Co4CuNi3 (space group P-6m2)
functional: r2SCAN meta-GGA
rigidity modulus: 87 GPa
Young's modulus of elasticity: 230 GPa

LaNiO2 (space group P4/mmm)
functional: r2SCAN meta-GGA
rigidity modulus: 73 GPa
Young's modulus of elasticity: 190 GPa

FNa5O16Si4Tb4 (space group I-4)
functional: r2SCAN meta-GGA
rigidity modulus: 54 GPa
Young's modulus of elasticity: 141 GPa

F6LiV (space group R-3)
functional: r2SCAN meta-GGA
rigidity modulus: 20 GPa
Young's modulus of elasticity: 42 GPa

CaLiO4P (space group P6_3)
functional: r2SCAN meta-GGA
rigidity modulus: 43 GPa
Young's modulus of elasticity: 109 GPa

Cl3Mo2S4Sc (space group P312)
functional: r²SCAN+rVV10
rigidity modulus: 15 GPa
Young's modulus of elasticity: 39 GPa

spinel CdGa2O4 (space group Fd-3m)
functional: r2SCAN meta-GGA
rigidity modulus: 59 GPa
Young's modulus of elasticity: 159 GPa

YBe2(BO3)2(OH) (space group C2)
functional: r²SCAN+rVV10
rigidity modulus: 53 GPa
Young's modulus of elasticity: 135 GPa

BaCsSe4V (space group Pnma)
functional: r2SCAN meta-GGA
rigidity modulus: 6 GPa
Young's modulus of elasticity: 15 GPa

Al2F7Li (space group C2/c)
functional: r2SCAN meta-GGA
rigidity modulus: 59 GPa
Young's modulus of elasticity: 132 GPa

Li8NiPd3Si4 (space group P-43m)
functional: r2SCAN meta-GGA
rigidity modulus: 50 GPa
Young's modulus of elasticity: 126 GPa

Dy4GeMg2O12Zr (space group P-1)
functional: r²SCAN+rVV10
rigidity modulus: 91 GPa
Young's modulus of elasticity: 233 GPa

ZnP2N4 (space group R-3)
functional: r2SCAN meta-GGA
rigidity modulus: 108 GPa
Young's modulus of elasticity: 280 GPa

Al3Be (space group Pm-3m)
functional: DFT (PBEsol)
rigidity modulus: 38 GPa
Young's modulus of elasticity: 100 GPa

Ac8O3Sn4 (space group Pmm2)
functional: r2SCAN meta-GGA
rigidity modulus: 32 GPa
Young's modulus of elasticity: 81 GPa

ErHg2Mg (space group Fm-3m)
functional: r2SCAN meta-GGA
rigidity modulus: 29 GPa
Young's modulus of elasticity: 77 GPa